First-principles data

- zinc-blende ZnSe, Cl-Cl pair (Cl_Se–Cl_Se): r2SCAN meta-GGA (remark: the host may rearrange around Cl_Se–Cl_Se(0)) metastable trap level E_t − E_v (+/0) 1.30 eV
- BaTa2O11P2 (No. 166), (11-20) surface, terminated by half a plane of O, with BaTa2O5P2 beneath: r2SCAN meta-GGA occupied surface-state energy referenced to the valence band top 0.36 eV, mean of the two principal surface stresses (tension positive) 1.9 N/m
- Heusler GaCu2Sc (No. 225), (100) surface, terminated by half a plane of Cu, with ScGa beneath: r2SCAN meta-GGA vacuum work function 4.21 eV
- AlScLa2O6 (No. 14), Zr replacing Sc (Zr_Sc), in the growth that favours it most: r²SCAN with HSE06 band edges (remark: further charges may be stable) formation energy at the VBM for charge state +1 -3.96 eV, formation energy at the VBM for charge state -1 6.94 eV
- Ca3Al2Si3O12 (Ia-3d), Ti on Al's site: HSE06 hybrid DFT trap level E_t − E_v (+/0) 3.60 eV, trap depth E_c − E_t (+/0) 3.46 eV, trap level E_t − E_v (0/-) 6.12 eV, trap depth E_c − E_t (0/-) 0.95 eV
- olivine-type Mg2SiSe4, Al replacing Si (Al_Si): r²SCAN with HSE06 band edges (remark: further charges may be stable) trap level E_t − E_v (0/-) 0.48 eV, trap depth E_c − E_t (0/-) 2.58 eV
- Nb2Cu3O8 (No. 2), (001) surface, terminated by half a plane of Cu, with O beneath: r2SCAN meta-GGA μ_loc (topmost Cu atoms) 0.59 μ_B
- Zr5CoSb3 (P63/mcm), (0001) surface, ending in half a plane of Zr2Co over Zr3Sb3: r2SCAN meta-GGA mean of the two principal surface stresses (tension positive) 1.9 N/m
- AgCd2InS4 (I-42m), S vacancy: r²SCAN+rVV10 with HSE06 band edges trap level E_t − E_v (2+/0) 0.54 eV, trap depth E_c − E_t (2+/0) 1.22 eV
- (CoxCu1−x)2MnSn (x = 0.75) (No. 225), disordered solid solution: r2SCAN meta-GGA average volume per atom 13.7 Å³ per atom
- B4 ZnO, In-Si pair (In_Zn–Si_Zn): HSE06 hybrid DFT E_bind (energy cost of separating the pair) for In_Zn• + Si_Zn•• → (In_Zn-Si_Zn)••• -0.94 eV
- Dion–Jacobson Ta2NdRbO7 (No. 123), (102) surface, terminated by half a plane of O, with O and O beneath, from the bulk band edges: HSE06 hybrid DFT (remark: 4f levels left out) electron affinity 3.58 eV